| crystal | symmetry | functional | result |
|---|---|---|---|
| SrSnBi2 | P4/mmm, #123 | r2SCAN+rVV10 | Bi-site V_zz 64.0 ×10²¹ V/m²; (V_xx − V_yy)/V_zz at the Bi site 0.09; Bi NQCC (absolute value) 653 MHz; highest Bi NQR frequency 109 MHz |
| GdY2As3 | P-3m1 | r2SCAN | local magnetic moment on Gd 7.02 μ_B |